DFT results

Formula & Space group & Functional & Spin polarisation of the current, negative for the minority spin [%] & Lowest plasma frequency of any direction [eV] & Highest plasma frequency of any direction [eV] & Resistivity times mean free path [10⁻¹⁶ Ω m²] & Resistivity times mean free path, along the best axis [10⁻¹⁶ Ω m²] & Resistivity times mean free path, along the worst axis [10⁻¹⁶ Ω m²] \\
\hline
Hf1 Pd1 Zr2 & #129 & r²SCAN & 0.00 & 3.11 & 4.18 & 12.7 & 10.6 & 20.6 \\